Computed values

Task: estimate the r²SCAN result for Cm2SnS5 [Pbam].
Answer: formation enthalpy -1.61 eV atom⁻¹